First-principles data

A sheet of MnS2 [R-3m] (3 layers) was studied in rMS-RPBEl, where its total magnetic moment per atom equals 0.99 Bohr magnetons per atom.
AlNiY$_3$S$_7$ [P6$_3$] was studied in r²SCAN, where its a equals 9.563 Å and its lattice constant c equals 6.161 Å.
Within HSE06, TiRuTaVO8 [Imm2] (remark: doubtful) is found to have a total magnetic moment per atom of 0.00 Bohr magnetons per atom.
Within PBEsol, a (100)-oriented film of InSrN (≈10-Å-thick layer with the outermost In substituted by Ag, indices in the ordered crystal's lattice basis) is found to have an electronic DOS in a window of about ±0.2 eV centered on the Fermi energy of 0.673 states/eV per atom.
WSTe [P6$_3$mc] was studied in optB88-vdW, where its atomic volume equals 22.2 Å³ per atom.
Ga$_2$CuSc$_2$ [C2/m] was studied in PET-OMat-S (machine-learned potential), where its atomic volume equals 18.2 Å³ per atom.
Within r2SCAN+D4, a sheet of 12H-CdI2 [P-3m1] (3 layers) is found to have an ionization potential of 6.66 eV.
the Cu$_3$NiCo$_3$(11-20) surface [R3m] (film thickness 6.2 Å) was studied in PBEsol, where its total magnetic moment per atom equals 0.83 Bohr magnetons per atom.
The point defect W$_{\mathrm{Nb}}$ in Al$_3$Ga$_3$Nb$_2$ [P-4m2] (site fraction 1/8) was studied in r²SCAN, where its computed E$_{gap}$ (HOMO-LUMO) equals 0.000 eV.
Within HISS, the CoCu$_2$Br$_4$(101) surface [I-42m] (film thickness 4.9 Å) is found to have a total magnetic moment per atom of 0.43 Bohr magnetons per atom.
Within HISS, the Fe$_3$La$_2$(10-10) surface [P-3m1] (film thickness 3.5 Å) is found to have a computed bandgap of 0.00 eV.
Within r²SCAN, the point defect Ge$_{\mathrm{C}}$ in α-Nb$_2$C [Pnma] (site fraction 1/8) is found to have an a of 11.15 Å, a cell parameter along the b axis of 3.149 Å, a lattice constant c of 5.014 Å, a mean dopant–neighbour distance over the 6 closest atoms of 2.424 Å and a per-atom volume change ΔV/V$_0$ of 4.267 %.
Within PBEsol, a (001)-oriented film of Al$_2$CoHf (≈13-Å-thick layer with the outermost Al substituted by In, indices in the ordered crystal's lattice basis) is found to have a vacuum work function of 3.93 eV.
Within r²SCAN, the point defect Mn$_{\mathrm{Ni}}$ in Ni$_2$YCaAs$_2$ [P6$_3$/mmc] (site fraction 1/12) is found to have a substitutional energy of 0.79 eV.
The (010) surface of Ta3TiC3Si [Cm] (6.1 Å film) was studied in r²SCAN, where its electronic DOS in a window of about ±0.2 eV centered on the Fermi energy equals 0.240 states/eV per atom.
Within PBEsol, Cu2Ga6AsP3Te4 [Fmm2] is found to have a mixing enthalpy with respect to P-4m2 CuGa$_3$As$_2$Te$_2$ and P-4m2 CuGa$_3$P$_2$Te$_2$ of 0.902 meV/atom.
the Sn$_3$GaSc$_2$(001) surface [I4$_1$/amd] (film thickness 7.5 Å) was studied in HSE06 (remark: doubtful: it includes the strain energy of another functional's geometry), where its γ$_{surf}$ equals 1.03 J m-2.
ZrHf$_3$Be$_8$ [Fmmm] was studied in OFR2, where its electronic DOS in a window of about ±0.4 eV centered on the Fermi energy equals 0.588 states/eV per atom.
BaYbLuNiO5 [Imm2] was studied in r²SCAN (remark: doubtful: the pseudopotential, basis or grid may have caused an error), where its atomic volume equals 13.1 Å³ per atom.
Within HSE06, SnTa$_4$C$_2$As [P-6m2] is found to have an electronic DOS in a window of about ±0.4 eV centered on the Fermi energy of 0.327 states/eV per atom.
Within LDA, the Zn$_5$ScMg$_4$(110) surface [P4/mmm] (film thickness 9.2 Å) (remark: doubtful: it includes the strain energy of another functional's geometry) is found to have a γ$_{surf}$ of 1.01 J m-2.
Within HSE06+D3(BJ), VNbS$_4$ [C2/m] is found to have a total magnetic moment per atom of 0.33 Bohr magnetons per atom.
Within MS0, the NiSe(101) surface [P4$_2$/mnm] (film thickness 9.3 Å) is found to have a computed bandgap of 0.00 eV.
Bi$_2$RhCa [P4/nmm] was studied in LDA (remark: doubtful: it includes the strain energy of another functional's geometry), where its enthalpy of formation equals -0.51 eV per atom.